PdAg₃ in Pmmn by r²SCAN+SOC -> formation energy from the elements -0.07 eV per atom
In₃GaAs₄ in P3m1 by r²SCAN+D4 -> formation energy from the elements -0.36 eV per atom
Mg₄Pt₄ZnIn₃ in P4̄3m by PBEsol -> formation energy from the elements -0.52 eV per atom
Hf₂ZrTiSi₈ in C222 by PBEsol -> formation energy from the elements -0.63 eV per atom
Cs₂ZnSnTe₃Se in Cm by PBEsol -> formation energy from the elements -0.67 eV per atom
La₃LuO₆ in Cm by HSE06 -> formation energy from the elements -3.51 eV per atom
TaMoSi in P-62m by rev-vdW-DF2 (remark: doubtful: it includes the strain energy of another functional's geometry) -> formation energy from the elements -0.51 eV per atom
Al3InSbTe3 in Immm by PET-MAD-S 1.6 (machine-learned potential) -> formation energy from the elements -0.25 eV per atom
Cu2RuBr6 in R-3 by LDA (remark: doubtful) -> formation energy from the elements -0.59 eV per atom
TiS₃ in Cmcm, free-standing 2D crystal, 1 layer by r²SCAN+D3(BJ) -> formation energy from the elements -1.19 eV per atom
ZrBi in P213 by r²SCAN+rVV10+SOC (remark: doubtful: it includes the strain energy of another functional's geometry) -> formation energy from the elements -0.48 eV per atom
LiScIrSb in F4̄3m by PBEsol -> formation energy from the elements -0.82 eV per atom
MgZn₃Si₄N₈ in C2 by HSE06 -> formation energy from the elements -1.00 eV per atom
CaAl2Si2-type BaMg₂As₂ by LDA (remark: doubtful: it includes the strain energy of another functional's geometry) -> formation energy from the elements -1.03 eV per atom
C15 YbIr₂ by r2SCAN (remark: doubtful: two programs disagree under PBEsol) -> formation energy from the elements -0.78 eV per atom
Ca₂Cu₂PAs in P6̄m2 by PET-MAD-S 1.6 (machine-learned potential) -> formation energy from the elements -0.97 eV per atom